the GaYF6(001) surface (Fm-3m) (12.2 Å thick film) was studied in BLYP, where its electron affinity equals 3.02 eV.

the Ga3RhSr(100) surface (I4mm) (8.7 Å thick film) was studied in HSEsol (remark: doubtful: it includes the strain energy of another functional's geometry), where its surface energy equals 0.99 J/m2.

A neutral germanium-on-rhodium antisite defect (Ge_Rh) (12-fold site) in Rh6SrGe3Si (P-6m2) (33-site supercell) was studied in PBEsol, where its density of electronic states g(E) within roughly 0.4 eV on either side of the Fermi level equals 0.393 states/eV per atom.

Within r2SCAN+rVV10, the PdCo4Hf5(110) surface (P4/mmm) (8.8 Å thick film) is found to have a density of electronic states g(E) within roughly 0.2 eV on either side of the Fermi level of 0.657 states/eV per atom, a spin polarization around the Fermi energy of 6.93 % and a maximum local spin moment of 1.528 Bohr magnetons.